| Formula | Space group | System | Method | Remark | Result |
|---|---|---|---|---|---|
| Ru3PtCu2Al2 | No. 69 | - | r²SCAN | - | energy of formation -0.29 eV/atom |
| fluorite-type PtSn2 | No. 225 | Nb atom occupying a Pt lattice site, substituted fraction x = 1/8 | r2SCAN+SOC | doubtful | substitution energy 2.37 eV |
| TaWMoP3 | No. 146 | - | HSE06 | - | density of states within about 0.4 eV of the Fermi level 0.387 states/eV per atom |
| NaInP | No. 12 | Si atom occupying a P lattice site, substituted fraction x = 1/12 | HSE06 | doubtful | substitution energy 1.80 eV |
| YZrZn2 | No. 225 | (110) slab, 9.6 Å thick layer | BEEF-vdW | - | work function 3.82 eV |
| MgCuP | No. 186 | (11-20) slab, 7.9 Å thick layer | HSE06 | - | electron affinity 2.86 eV |
| InGa3PSb3 | R3m | Ge substituting for Ga, 1 in 12 | HSE06 | doubtful: it includes the strain energy of another functional's geometry | substitution energy 1.37 eV |
| Pd6NiAg | No. 123 | neutral Ag-on-Pd antisite (next to 4 Ag and 8 Pd), periodic cell with 32 atoms | PBEsol | - | mean outward shift of the defect site's first shell of neighbours 0.011 Å; largest shift of a host atom 0.016 Å |
| Ni3Sn2Sb2 | No. 8 | (010) slab, 8.1 Å thick layer | r²SCAN | - | surface energy 0.91 J/m2 |
| WGeAs | No. 12 | (010) slab, 9.8 Å thick layer | PBEsol | - | surface energy 1.91 J/m2 |
| SnGeSTe | No. 6 | two-dimensional structure, 2-layer slab | HISS | - | theoretical band gap 0.59 eV |
| FrMnSb | No. 129 | neutral Sb-site vacancy, relative to the pure elements, supercell of 24 atoms | HSE06 | doubtful: it includes the strain energy of another functional's geometry | defect formation energy 3.47 eV |
| ZnWO4 | P2/c | Fe substituting for Zn, 1 in 4 | LDA | doubtful: it includes the strain energy of another functional's geometry | substitution energy 1.58 eV |
| Ca2Ir2GeSi | No. 99 | neutral Ca-site vacancy (14-fold site), periodic cell with 24 atoms | r²SCAN | - | density of states within about 0.4 eV of the Fermi level 0.427 states/eV per atom |
| Sc2FeCo3 | - | (10-10) slab, ca. 8 Å thick, in the ordered crystal's own setting | AM05 | - | net moment 0.76 μB/atom |
| Ta2W3Mo2 | C2/m | Sc substituting for Ta, 12.5% Sc | HSE06 | - | density of states within about 0.4 eV of the Fermi level 0.403 states/eV per atom |